Crystal, Symmetry, Case, Functional, Result
Co4NiSi10, Immm, at 8 GPa, rSCAN, density of states within about 0.4 eV of the Fermi level 0.260 states/eV per atom
ordered Hf0.8Zr0.2S2, C2/m, -, SevenNet-l3i5 (machine-learned potential), lowest optical phonon at the zone centre (negative if imaginary) 45.23 cm⁻¹
K6CdCl8, Fm-3m, -, PET-MAD-S 1.6 (machine-learned potential), longitudinal speed of sound in a polycrystal 3.803 km/s; transverse speed of sound in a polycrystal 2.142 km/s; elastic Debye temperature 223.1 K
PtCoSi4, R-3m, -, MACE-MPA-0 (machine-learned potential), elastic constant C44 44.00 GPa; Poisson's ratio (Hill average) 0.380; longitudinal speed of sound in a polycrystal 5.652 km/s; transverse speed of sound in a polycrystal 2.489 km/s; elastic Debye temperature 342.2 K